Computed values

Within PBEsol on HSE06 geometries, the Ti_Si–F_C complex in 4H-silicon carbide (4H, charge state 0, S = 1/2, hexagonal Si and quasi-cubic C sites, approximately Cs symmetry) is found to have a N↑ − N↓ summed over all C atoms of 0.18 electrons, a N↑ − N↓ summed over all F atoms of 0.06 electrons, a N↑ − N↓ summed over all Si atoms of 0.32 electrons and a N↑ − N↓ summed over all Ti atoms of 0.44 electrons.

A surface In atom (bonded to 3 P, and to O of the adsorbate; 0.5 Å below the adsorbate-free surface's top heavy atom) beside intact adsorbed H2O2 on bare InP(110) (coverage 0.68 per nm²) was studied in PBEsol ΔSCF on r²SCAN+rVV10 geometries (remark: its lab check passed, but had no case like this; at best metastable, as a reacted form is lower), where its indium 3d5/2 core-electron binding energy shift (ΔCEBE) from the same level in the substrate equals 0.13 eV.

Within rev-vdW-DF2, P absorbed interstitially just under the Si-terminated NbSi2(10-12) surface (1.0 P nm⁻², minimum-energy site for 2.15 Å ≤ depth ≤ 4.3 Å) (remark: metastable, as a structure with a displaced host atom lies over 1 eV lower) is found to have a maximum host-atom displacement of 0.75 angstrom and an elastic strain energy stored in the host lattice of 3.33 eV.

Si–N bond cleavage by aqueous H2F3⁻ in the silicon nitride cluster model Si(NH2)2(OH)-NH2 (3 additional H2O treated explicitly, etchant at 1 mol dm⁻³, associative route as a second alternative to the lowest found) was studied in ωB97M-V/SMD//B3LYP-D4 (remark: this method missed its lab check; ωB97M-V's Si-N barriers are far below those from measured etch rates), where its activation free energy at 25 °C (largest rise from the reactants or any earlier minimum) equals 33.5 kJ mol⁻¹.